{"compound": "CrBr₃", "system": "2D form", "method": "DFT-PBEsol", "calculated bandgap [eV]": 1.5}
{"compound": "AlLiS₂", "space_group": "R3m, rhombohedral", "system": "keeping the LiAlSe₂ lattice", "method": "r2SCANh", "calculated bandgap [eV]": 2.4}
{"compound": "ScLiS₂", "space_group": "R3̄m, rhombohedral", "system": "(0001) plane strained biaxially by -3%, remaining dimensions unchanged", "method": "hybrid DFT (HSE06)", "calculated bandgap [eV]": 2.1}
{"compound": "2H-SiC", "system": "shear strain of +1.5% between the [11̄00] and [0001] directions", "method": "HSE06@PBE", "calculated bandgap [eV]": 3.2, "measured": "unstrained SiC (2H, P63mc): band gap 3.2 eV"}
{"compound": "ReWS4", "space_group": "Pm", "system": "+3% uniaxial strain along [100], other dimensions held", "method": "PBE+D3(BJ)", "calculated bandgap [eV]": 0.0}
{"compound": "Sc3AlN4", "space_group": "P-43m", "method": "GLLB-SC", "calculated bandgap [eV]": 4.6}
{"compound": "Pt₂Ti₂S₇Se", "space_group": "Cm, monoclinic", "system": "keeping the Sn₂Pt₂S₇Se lattice", "method": "DFT-PBEsol", "calculated bandgap [eV]": 0.5}
{"compound": "ReMo₂TiS₈", "space_group": "Pmm2, orthorhombic", "system": "-1% (010) biaxial strain", "method": "PBE+D3(BJ)", "calculated bandgap [eV]": 0.0}
{"compound": "GaB₄P₅", "space_group": "Cm, monoclinic", "method": "GFN1-xTB (tight binding)", "calculated bandgap [eV]": 1.2}
{"compound": "GeSi3O8", "space_group": "P2/m", "method": "GW (G0W0 from PBE)", "calculated bandgap [eV]": 6.4}
{"compound": "Sn4SSe2Te", "space_group": "Pmm2", "system": "-2% biaxial strain in the (001) plane", "method": "HSEsol", "calculated bandgap [eV]": 0.0}
{"compound": "SnSiO₄", "space_group": "P2₁/c, monoclinic", "method": "DFT-PBEsol", "calculated bandgap [eV]": 1.8}